{"formula": "Ba3(VO)2(PO4)4", "sg": "#2", "case": "point defect K_Ba, site 2i at 0.42 0.79 0.41", "xc": "r²SCAN with HSE06 band edges", "remark": "further charges may be stable", "number of unpaired electrons (q = 0)": 1, "number of unpaired electrons (q = -1)": 0.00}